HF2⁻-induced splitting of the Si–N bond of the water-solvated silicon nitride cluster Si(NH2)2F-NHSiH3, extra explicit waters: 4, etchant: 1 M, mechanism: associative by ωB97M-V/SMD//B3LYP-D4 (remark: this method missed its lab check; the change with temperature is unreliable; probably overstates the barrier, as another protonated group would leave first; another path, with a much lower barrier, may be taken instead; ωB97M-V's Si-N barriers are far below those from measured etch rates) -> Gibbs energy of activation at 80 °C taken as the largest increase from the reactants or any preceding minimum 47.3 kJ mol⁻¹, log10(k_Eyring/s⁻¹) per bond at 80 °C with 1 mol/L etchant 5.9
bixbyite In2O3 in Ia-3, Pd on In's site, S6-symmetric In site, charge +1, no free-carrier scattering, 1e20 defects/cm³, 300 K, relaxation-time approximation by HSE06 (partly with r2SCAN force constants) + T-matrix and Boltzmann transport (remark: the same calculation in r2SCAN missed its lab check on dopants that give free carriers; the defect's scattering is probably a little low) -> vibrational frequency below which modes carry 50% of the phonon heat flux 1.5 THz, MFP at the 50% point of the phonon thermal conductivity accumulation function 120 nm
cubic AlNi in Pm-3m, no. 221, under (110)[1-11] shear, all other stress components relaxed by r2SCAN meta-GGA -> relative volume change at 21% shear strain 1.0 %, relative volume change at 24.5% shear strain 1.2 %, relative volume change at 28% shear strain 1.4 %, relative volume change at 28.9% shear strain 1.5 %, relative volume change at 29.8% shear strain 1.5 %, relative volume change at 31.5% shear strain 1.7 %
InGaZnO4 (R3m) with Hf on 6.25% of the In sites (7.7×10²⁰ cm⁻³), crystal with Ga and Zn in separate layers, periodic array of neutral dopants, at the undoped r2SCAN lattice, site symmetry 3m, no spin-orbit coupling by LAK on r2SCAN geometries (remark: not checked against measurements; another form is close in energy, and other methods may prefer it) -> number of delocalised electrons contributed per dopant 1
B2 AlRu, Ag_Al by GGA-PBEsol (remark: not checked against measurements) -> formation energy change ΔE_form for a -1.5% hydrostatic change in cell volume 83 meV, formation energy change ΔE_form for a +1.5% hydrostatic change in cell volume -79 meV, E_f(ε) − E_f(0) for biaxial strain ε = -2% in the (001) plane 102 meV, E_f(ε) − E_f(0) for biaxial strain ε = +2% in the (001) plane -123 meV, ΔE^f (σ ∥ [100], ε = -1%) 18 meV, ΔE^f (σ ∥ [100], ε = +1%) -21 meV
Mo(NtBu)2(NMe2)2 adsorbed on bare RuO2(110), coverage 0.85 per nm², intact by r2SCAN+rVV10 (remark: this method missed its lab check; partly dissociated, with a bond stretched by over 18%; the slab's magnetism is unchecked; the slab's magnetism is probably much exaggerated; at best metastable, as a reacted form is lower in r2SCAN+rVV10) -> E_ads (negative for stable adsorption) -3.29 eV
gaseous Cr(CO)3, name: tricarbonylchromium by ωB97X-D3(BJ) (remark: a ground state's spin is unsure) -> q_Hirshfeld(Cr) 0.28 e, minimum Hirshfeld charge on a single CO ligand -0.14 e, highest sum of the C and O Hirshfeld charges within one carbonyl ligand -0.07 e, Hirshfeld spin population ρ_spin(Cr) 3.55, min. Hirshfeld spin pop., single carbonyl ligand -0.03, maximum Hirshfeld spin population on a single CO ligand 0.24
bare AlN(10-10), surface Al atom (bonded to 3 N, and to C of the adsorbate; level with the adsorbate-free surface's top heavy atom) beside intact adsorbed AlMe2Cl, coverage 1.08 per nm² by r2SCAN ΔSCF on r2SCAN+rVV10 geometries (remark: its lab check passed, but had no case like this; its calibration, in a metal, may not carry over; at best metastable, as a reacted form is lower) -> Al 2p3/2 binding energy (referenced to the vacuum level of the adsorbate-free surface, calibrated to one measured line) 78.31 eV
sapphire (Al2O3), Mo_Al by DD-RSH-CAM -> nearest-neighbour distance d_NN of Mo (neighbour: O), charge -3 2.18 Å, off-centre displacement of the Mo atom at charge -3 0.06 Å, nearest-neighbour distance d_NN of Mo (neighbour: O), charge -5 2.14 Å, off-centre displacement of the Mo atom at charge -5 0.36 Å
amorphous In-Zn oxide (In:Zn = 1:3), Zn atom (bonded to 4 O; 3.64 Å from the defect) at an O vacancy holding one H (charge -1; as H on metal; the missing O was bonded to 4 Zn; nearest metals Zn at 1.3 Å, Zn at 1.7 Å, Zn at 1.7 Å, Zn at 2.8 Å and In at 3.3 Å) by r2SCAN meta-GGA (remark: such values missed their lab check; a learned potential made the glass; it may ionize in a larger cell; metals trap two of the electrons, and in HSE06 such forms are almost never as stable as charge +1; includes a lasting rearrangement of the glass) -> ⁶⁷Zn NQCC (C_Q) 28.0 MHz, EFG asymmetry parameter η 0.73
amorphous indium gallium oxide with an atomic In:Ga ratio of 3:1, In atom (with a share of the trapped electrons; neighbours O at 2.06, 2.13, 2.23 and 2.27 Å; nearest metal In at 2.71 Å; 2.03 Å from the defect) at an O vacancy holding one H (charge -1; as H on metal; the missing O was bonded to 2 In and 1 Ga; nearest metals In at 2.0 Å, In at 2.0 Å, In at 3.4 Å, In at 3.4 Å and In at 3.5 Å) by HSE06 ΔSCF on r2SCAN geometries (remark: not checked against measurements; a learned potential made the glass; metals trap two of the electrons, and in HSE06 such forms are almost never as stable as charge +1; without the cell's charged background, about 0.2 eV higher per unit of positive charge) -> In 3d XPS binding energy shift vs. the mean over In atoms in the defect-free film -0.27 eV
amorphous Si3N4 surface with 4.3 NH2 nm⁻² and 4.3 NH nm⁻², reaction RuCpEt(CO)2 → RuC9H10O2* (in which the surface's Si-N bond parts; RuCpEt(CO)2 = dicarbonyl(cyclopentadienyl)(ethyl)ruthenium), 10 Pa gas pressure, 1.16 nm² cell by transition-state theory on ωB97M-V//r2SCAN+rVV10 (remark: r2SCAN+rVV10 missed its lab check on sticking probabilities; its edge-sharing tetrahedra may be unusually reactive; one patch of a glass that a learned potential made; the product can fall back, so it assumes a further step that takes 1 s; the slab has a lower form) -> log10(net TOF / s⁻¹) at 150 °C, without competing reactions -8.6, log10(net TOF / s⁻¹) at 250 °C, without competing reactions -8.3, log10(net TOF / s⁻¹) at 350 °C, without competing reactions -9.3, log10(net TOF / s⁻¹) at 450 °C, without competing reactions -10.2
cubic Ba in Fm-3m, no. 225, cell and coordinates from the r²SCAN meta-GGA by r2SCAN + Boltzmann transport with a constant mean free path (remark: this method missed its lab check; the lattice has imaginary phonons at 295 K in one or more functionals) -> apparent carrier density 1/(e·abs(⟨R_H⟩)) at 295 K 0.229 ×10²² cm⁻³, ratio of Hall mobility to mean free path (in nm) at 295 K 7.16 cm² V⁻¹ s⁻¹
4H-CSi in P6_3mc, no. 186, Al_i, at the energy minimum of the migration path by GGA-PBEsol (remark: a rival form or path lies close; not checked against measurements) -> relaxation volume in charge state +1 with the Fermi level at the valence band maximum 14.3 Å³, defect relaxation volume in charge state +1 at E_F = E_CBM 14.5 Å³
wurtzite OZn in P6_3mc, no. 186, diffusion of interstitial Co, path: the lowest for long-range travel within one plane, charge +2 by DD-r2SCAN (remark: a rival form or path lies close; not checked against measurements) -> migration volume ΔV_m = ∂E_m/∂P 7.3 Å³
a-InGaZnO4 (low density, 5.24 g/cc), O atom (bonded to 2 In and 2 Zn; 3.38 Å from the defect) at interstitial H (charge -1; as H on metal; nearest metals Zn at 1.7 Å, Zn at 1.8 Å, Ga at 3.3 Å, In at 3.5 Å and In at 3.6 Å) by HSE06 on r2SCAN geometries (remark: such values missed their lab check; a learned potential made the glass; usually not the lowest form at this charge; includes a lasting rearrangement of the glass) -> ¹⁷O quadrupole coupling constant (C_Q) 4.42 MHz